Simulation summary

crystal & space group & case & functional & result \\
\hline
Mo & Im-3m & solute Sb on the (110) surface, unreconstructed, with the step along [1-11], on the vicinal (5 4 -1) surface with terraces 11.5 Å wide, one Sb per 8.1 Å of step, with Sb as an adatom on the terrace & DFT-PBEsol & height relative to the unrelaxed terrace 2.05 Å; minimum Sb-Mo distance 2.69 Å \\
Rh & Fm-3m & solute In on the (111) surface, unreconstructed, with the B step (close-packed, with a triangular microfacet), on the vicinal (332) surface with terraces 12.3 Å wide, one In per 8.0 Å of step, with In in place of a top-layer Rh atom in the terrace's middle & DFT-PBEsol & height relative to the unrelaxed terrace 0.39 Å; minimum In-Rh distance 2.75 Å \\